First-principles data

Ba$_2$Ge$_2$Se$_5$ (space group Pnma) was studied in r2SCAN+rVV10, where its calculated least direct gap equals 1.64 eV. SnLaCsI$_6$ (space group P312) was studied in hybrid DFT (HSE06), where its calculated least direct gap equals 3.44 eV, its calculated band gap with spin-orbit coupling equals 3.19 eV and its calculated least direct gap with spin-orbit coupling equals 3.20 eV. C$_{26}$H$_{32}$N$_2$NiO$_2$S$_4$ (space group P-1) was studied in hybrid DFT (HSE06), where its calculated least direct gap equals 3.32 eV and its calculated band gap with spin-orbit coupling equals 3.30 eV. Within hybrid DFT (HSE06), Co$_2$ZnTe$_4$ (space group Fd-3m) is found to have a calculated least direct gap of 1.09 eV and a calculated band gap with spin-orbit coupling of 0.00 eV. Pb$_2$AgCl$_5$ (space group C2/c) was studied in hybrid DFT (HSE06), where its calculated least direct gap equals 3.51 eV, its calculated band gap with spin-orbit coupling equals 2.89 eV and its calculated least direct gap with spin-orbit coupling equals 2.92 eV. Within hybrid DFT (HSE06), URbBS$_4$ (space group P2$_1$/m) is found to have a calculated least direct gap of 2.08 eV. Within hybrid DFT (HSE06), Sn$_2$ZnF$_6$ (space group P2$_1$/c) is found to have a calculated least direct gap of 5.26 eV, a calculated band gap with spin-orbit coupling of 5.08 eV and a calculated least direct gap with spin-orbit coupling of 5.21 eV. AlGaSr$_2$Te$_5$ (space group Cmc2$_1$) was studied in r2SCAN+rVV10, where its calculated least direct gap equals 0.99 eV and its calculated band gap with spin-orbit coupling equals 0.70 eV. Within hybrid DFT (HSE06), HoHS (space group P-6m2) (remark: 4f levels left out) is found to have a calculated least direct gap of 3.05 eV. ThCaCs$_2$S$_4$ (space group P2/m) was studied in hybrid DFT (HSE06), where its calculated least direct gap equals 3.11 eV, its calculated band gap with spin-orbit coupling equals 2.97 eV and its calculated least direct gap with spin-orbit coupling equals 3.07 eV. Within hybrid DFT (HSE06), BaSrCu2Se2F2 (space group P4mm) is found to have a calculated least direct gap of 2.53 eV and a calculated band gap with spin-orbit coupling of 2.48 eV. Within hybrid DFT (HSE06), K$_3$SrP$_2$O$_8$ (space group C2/m) is found to have a calculated least direct gap of 1.93 eV.